Calculated properties

When the ledge along [0001] on the (101̄0)-oriented surface of cobalt (Co) (P6₃/mmc) (unreconstructed, terrace ending in a close pair of planes, one layer high, from the vicinal (4-1-30) surface with terraces 8.6 Å wide, lowest-energy edge termination in PBEsol, whose least coordinated atom is Co with 7 neighbours) is calculated with LDA on rescaled PBEsol geometries (remark: such dipoles came out smaller than the few measured ones), the electric dipole moment of one repeat length of step (positive for work function change ΔΦ < 0) is 0.183 D.
When the densely packed, square-faceted A step on the (111) facet of nickel (Ni) (Fm3̄m) (unreconstructed, one layer high, from the vicinal (223) surface with terraces 9.9 Å wide) is calculated with PBEsol (remark: such dipoles came out smaller than the few measured ones), the electric dipole moment of one repeat length of step (positive for work function change ΔΦ < 0) is 0.133 D.
When the ledge along [11̄1] on the (110)-oriented surface of tungsten disilicide (WSi₂) (C11b structure, unreconstructed, one layer high, from the vicinal (4 3 -1) surface with terraces 13.7 Å wide, second lowest-energy edge termination in PBEsol at midway chemical potentials, whose least coordinated atom is Si with 5 neighbours, with 1 more Si atom per period than the crystal and its terraces would have) is calculated with PBEsol (remark: such dipoles came out smaller than the few measured ones), the electric dipole moment of one repeat length of step (positive for work function change ΔΦ < 0) is -0.463 D.